Calculated properties

1. Cd4Sn5GeO16 [No. 2], neutral Ge_i, 26-atom supercell, elemental reference states: r²SCAN formation energy 1.26 eV